We ran PBE on the Pr-Co-Al compound PrCoAl4 (space group Pmma) and found that its heat of formation is -0.50 eV per atom.

When barium lanthanum tantalum oxide (Ba2LaTaO6) (space group C2/m) is calculated with r2SCAN, the heat of formation is -3.38 eV per atom.

When silver chromium fluoride (Ag2CrF6) (space group P42/mnm) is calculated with r2SCAN+U, the heat of formation is -2.06 eV per atom.

When WTe2I (space group Pmmn) is calculated with r2SCAN+rVV10, the heat of formation is -0.07 eV per atom.